Within HSE06 hybrid DFT, an O vacancy with extra SH, near the a-SiO₂/a-InGaZnO₄ interface (within non-crystalline InGaZnO₄, 0.8 Å from interface no. 1) (remark: one site in one model; the glass itself may hold the carrier; the passivant doesn't stay bonded at the defect; includes a wider rearrangement of the stack; an unsure charge correction; this method missed its lab check) is found to have a thermodynamic transition level ε(+5/+1) relative to the valence band maximum of amorphous InGaZnO₄ of 1.90 eV.